Computed values

At the WC level, dolomite-type MgCdC₂O₆ (R3̄) (remark: doubtful) shows a direction-averaged hole mass mh (harmonic mean) of 2.721 m₀. According to PBE+D3, wurtzite AlP (P6₃mc) (in the GaP lattice) has a direction-averaged hole mass mh (harmonic mean) of 0.431 m₀. At the PBE+D3(BJ) level, HfZrSn₂S₈ (Pm) (under biaxial strain of +2% in the (001) plane, other dimensions fixed) shows a direction-averaged hole mass mh (harmonic mean) of 0.652 m₀, a strain energy per atom of 6.290 meV/atom and an average in-plane stress (tensile positive) of 2.157 GPa. At the r2SCAN level, Sr₃HfTi₂O₉ (P4/mmm) (ε_biax = +0.5% in the (100) plane) shows a direction-averaged hole mass mh (harmonic mean) of 1.286 m₀, a strain energy per atom of 0.665 meV/atom and an average in-plane stress (tensile positive) of 1.973 GPa. According to PBE, cubic CsGeBr₃ (Pm3̄m) has a direction-averaged hole mass mh (harmonic mean) of 0.082 m₀. According to r2SCAN, KLaTi2O6 (Fm-3m) (remark: doubtful) has a direction-averaged hole mass mh (harmonic mean) of 1.246 m₀. According to r2SCAN+rVV10, AsSbSe2Te (R3m) has a direction-averaged hole mass mh (harmonic mean) of 0.095 m₀. At the r2SCAN level, Li₂TaNbO₆ (R3̄) (P = 7.5 GPa) (remark: doubtful) shows a direction-averaged hole mass mh (harmonic mean) of 1.694 m₀. According to WC, Mg₂ZnO₃ (P3̄m1) (ε_biax = -0.5% in the (112̄0) plane) has a direction-averaged hole mass mh (harmonic mean) of 1.049 m₀. At the PBE level, β-NaS (P63/mmc) (remark: doubtful) shows a direction-averaged hole mass mh (harmonic mean) of 0.971 m₀. At the vdW-DF level, Sr₈Sb₄OH₂ (I4/mmm) shows a direction-averaged hole mass mh (harmonic mean) of 0.434 m₀. At the PBE+D3(BJ) level, Cd₂GeSiN₄ (P2₁) shows a direction-averaged hole mass mh (harmonic mean) of 1.132 m₀. At the GLLB-SC level, a nanosheet of WMoTe₄ (uniaxial strain εxx = +6%, x ∥ shortest lattice vector) shows a direction-averaged hole mass mh (harmonic mean) of 0.466 m₀. According to GLLB-SC, Ge3SiO8 (C2/m) has a direction-averaged hole mass mh (harmonic mean) of 1.526 m₀. At the PBE level, MgCdZn₂S₄ (Pm) (ε_biax = +1.5% in the (001) plane) shows a direction-averaged hole mass mh (harmonic mean) of 0.427 m₀, a strain energy per atom of 2.999 meV/atom and an average in-plane stress (tensile positive) of 1.560 GPa. At the LDA level, Ag₅PS₄Cl₂ (Amm2) (ε_biax = +1.6% in the (010) plane) shows a direction-averaged hole mass mh (harmonic mean) of 1.335 m₀. At the rev-vdW-DF2 level, Li6F5Br (P2/m) (remark: doubtful) shows a direction-averaged hole mass mh (harmonic mean) of 0.577 m₀. According to revPBE+D3(BJ), GeSiO₄ (P2₁) (ε_biax = +0.8% in the (001) plane) (remark: doubtful) has a direction-averaged hole mass mh (harmonic mean) of 2.801 m₀. At the r2SCAN+D3(BJ) level, AuBiCl₄ (Cmmm) (remark: doubtful) shows a direction-averaged hole mass mh (harmonic mean) of 1.344 m₀. According to PBEsol, SnSiO₄ (P2₁) (uniaxial strain ε = +2.4% along [100]) has a direction-averaged hole mass mh (harmonic mean) of 4.474 m₀, a strain energy per atom of 0.384 meV/atom and a uniaxial stress (+ tensile, − compressive) of 0.672 GPa. According to PBE, ferroelectric LiTaO3 (R3c) (+1% uniaxial strain along [11-20]) (remark: doubtful) has a direction-averaged hole mass mh (harmonic mean) of 2.251 m₀. According to PBE, Sc₈AlInN₁₀ (R3̄m) has a direction-averaged hole mass mh (harmonic mean) of 0.577 m₀. At the PBE level, Al₃PAsSb (P3m1) (P = 8 GPa) (remark: doubtful: the gap is so narrow that the bands may be inverted) shows a direction-averaged hole mass mh (harmonic mean) of 0.264 m₀. According to rVV10, h-BN (P6₃/mmc) (uniaxial strain ε = +0.75% along [11̄00]) (remark: doubtful) has a direction-averaged hole mass mh (harmonic mean) of 1.053 m₀. At the mBJ level, MgGa₂GeN₄ (Pmm2) (remark: doubtful) shows a direction-averaged hole mass mh (harmonic mean) of 1.415 m₀. According to r2SCAN, a nanosheet of Al₂SeS (in the Ga₂SeS lattice) has a direction-averaged hole mass mh (harmonic mean) of 2.359 m₀. At the LDA level, Si₂CO₆ (C222) (remark: doubtful) shows a direction-averaged hole mass mh (harmonic mean) of 2.302 m₀. According to PBE, ScAlO₃ (R3) (remark: doubtful) has a direction-averaged hole mass mh (harmonic mean) of 1.308 m₀. At the PBEsol level, Ca2NiMoO6 (Fm-3m) (remark: doubtful) shows a direction-averaged hole mass mh (harmonic mean) of 0.649 m₀. According to r2SCAN, HfSi3O8 (Fmm2) (remark: doubtful) has a direction-averaged hole mass mh (harmonic mean) of 1.870 m₀. According to r2SCAN+rVV10, TiSnS₃Se (P3m1) (remark: doubtful: the gap is so narrow that the bands may be inverted) has a direction-averaged hole mass mh (harmonic mean) of 0.175 m₀. According to GFN1-xTB (tight binding), a nanosheet of WMoSe₄ (+3% in-plane biaxial strain) has a direction-averaged hole mass mh (harmonic mean) of 1.575 m₀, a strain energy per atom of 18.36 meV/atom and an avg. in-plane σ2D (tension > 0) of 2.918 N/m.